DFT results

formula  symmetry  functional  shear modulus [GPa]  Young's modulus [GPa]  Poisson ratio  density [g/cm³]  hydrostatic bulk modulus [GPa]  universal anisotropy index
Pd2HfCa  P4/mmm, #123  r²SCAN  35.8  94.6  0.32  8.85  87.3  0.24